Computed values

compound, space group, case, functional, remark, result
"B-doped layered hexagonal GaN (16.7% of cation sites, layers held flat)", -, "fully relaxed, single Ga40B8N48 SQS", HSE06 on r2SCAN+rVV10 geometries, this method missed its lab check, computed VBM–CBM gap (counting any defect levels) 2.90 eV
cubic Ge, Fd-3m, "Ge vacancy in the core of a perfect screw dislocation, Burgers vector 1/2⟨110⟩, line along ⟨110⟩, core structure: glide set, reconstructed with a double period, one defect per 16.1 Å of line", DFT-r2SCAN, not checked against measurements, ε(0/-1) − E_VBM in the bulk 0.12 eV; ε(-1/-2) − E_VBM in the bulk 0.20 eV
the reactant complex of the gas-phase insertion GeH4 + SiH2 → GeH3SiH3, -, singlet, ωB97X-D3(BJ), -, germanium–hydrogen distance for the bond that the reaction cleaves 1.64 angstrom; Mayer bond index of the Ge-H bond that the reaction cleaves 0.56; Ge–Si distance (bond formed in the reaction) 2.68 angstrom; Mayer bond order of the new Ge–Si bond made by the reaction 0.47; Si–H distance (bond formed in the reaction) 1.78 angstrom; Mayer bond order of the new Si–H bond made by the reaction 0.38
α-quartz SiO2, -, "germanium–fluorine complex (Ge_Si–F_O), charge 0, spin 1/2, about C1 symmetry, nucleus: O with 2 Si at 1.62 Å, 3.24 Å from the atom with the most spin", r2SCAN on HSE06 geometries, -, ¹⁷O quadrupolar coupling constant C_Q -5.16 MHz; atomic spin population (Voronoi partitioning) 0.023 electrons
monoclinic HfO2, -, gold incorporated on the hafnium sublattice, DFT-HSE06, "spin-orbit coupling matters here, and is left out; less sure for a partly filled d or f shell; a charge may not be stable; the host's gap may be too narrow", (-1/-2) level relative to the valence band maximum 3.37 eV; (-1/-2) level's depth below the conduction band minimum 2.31 eV; (-2/-3) level relative to the valence band maximum 3.61 eV; (-2/-3) level's depth below the conduction band minimum 2.07 eV
polar o-phase (Pca21) HfO2 (001) film with 6 layers of metal ions and vacuum on both sides, -, "c-axis polarization, 1×2 cell (52 Å²) containing 1 O vacancy and 2 Sc in place of Hf, the dopants in the outermost cation plane on the P− side, with 2 OH⁻ adsorbed on P+ and 2 H⁺ on P−", PBEsol on r2SCAN+rVV10 geometries, the same calculation in r2SCAN+rVV10 missed its lab check, segregation energy from the film's middle (negative if favorable) -0.327 eV per Sc
"a-InGaZnO4 (low density, 5.53 g/cc)", -, "In atom (neighbours O at 2.07, 2.14, 2.32 and 2.52 Å; H at 1.69 Å; nearest metal Zn at 3.17 Å; 1.69 Å from the defect) at an O vacancy holding two H (charge 0; as two H on metals; the missing O was bonded to 2 In and 2 Zn; nearest metals In at 2.0 Å, Zn at 2.2 Å, In at 2.3 Å, Zn at 2.5 Å and Zn at 3.5 Å)", HSE06 on r2SCAN geometries, "such values missed their lab check, which had only other elements; a learned potential made the glass", ¹¹⁵In quadrupolar coupling constant C_Q -641 MHz; electric field gradient asymmetry parameter 0.49
"dissociative (e,2e) reaction of gas-phase GeHFCl2 leading to neutral GeFCl2 and the H⁺ ion", -, -, ωB97M-V//ωB97X-D3(BJ), not checked against measurements, thermochemical threshold E_th(0 K) 16.82 eV
Si, -, "oxygen–carbon complex (O_i–C_i), charge 0, Cs symmetry, local vibrational mode: the highest of 5", DFT-r2SCAN, -, harmonic vibrational frequency shift on substituting ¹³C for the defect's ¹²C -37.7 cm⁻¹; harmonic frequency shift on substituting ³⁰Si for ²⁸Si at a neighboring site 1.78 Å from the defect C atom -2.6 cm⁻¹
diffusion of the Sc self-interstitial along the coincidence interface of Al3Sc(111) with two sheets of graphene, -, "matched at 3:16 surface cells, rotated by 30°, graphene strained by 1.8% and 1.8%", rev-vdW-DF2, "the same calculation in r2SCAN missed its lab check; an idealized interface; the defect's lowest form includes an antisite, and might come apart; a path might leave an antisite behind", "lowest-direction migration energy relative to bulk 0.01 eV; migration barrier in the easiest direction minus the bulk's, plus the segregation energy -3.69 eV"
the gas-phase dissociative ionization e⁻ + SnH3(SiH3) → SnH3⁺ + SiH3 + 2 e⁻, -, -, B2GP-PLYP-D3(BJ)//ωB97X-D3(BJ), not checked against measurements, thermochemical threshold E_th(0 K) 10.42 eV
the gas-phase reaction Zn(acac)2(OH2) → Zn(acac)2 + H2O, -, acac: acetylacetonato, PBE0-D3(BJ), a ligand is only loosely held, "interatomic distance from zinc to the oxygen atom of the leaving ligand in the reactant 3.646 angstrom; total Wiberg-Mayer bond order to the dissociating ligand 0.00; net charge on the dissociating ligand in the undissociated reactant from Bader analysis -0.02 e; bond snapping energy (electronic, unrelaxed fragments) 32 kJ mol⁻¹"